α-YSF (space group P4/nmm, no. 129) | HSE06 | calculated least direct gap 2.26 eV
Cs<sub>2</sub>Bi<sub>2</sub>ZnS<sub>5</sub> (space group Pnma, no. 62) | r2SCAN+rVV10 | density 5.14 g/cm³ | energy above competing phases -13 meV/atom | cohesive energy 3.33 eV/atom